Calculated properties

DFT (r2SCAN) run on ZnGeAsP (Cc) finished: electronic permittivity by r2SCAN = 11.84
the study of a defect (r2SCAN, against HSE06's band edges, with one trapped carrier's self-interaction removed) run on Sn3GeO5 (P21), boron dopant on a germanium site (BGe) finished: defect's formation energy in mid-gap, under the growth that favours it = 0.58 eV
r2SCAN+U+rVV10 run on titanium vanadium oxide TiVO4 (C2221) finished: volume = 11.2 Å³/atom
DFT (r2SCAN) run on lanthanum disilicide (P6/mmm) finished: calculated band gap = 0.00 eV [measured: LaSi2 (C_c): band gap 0 eV (a metal, no gap)]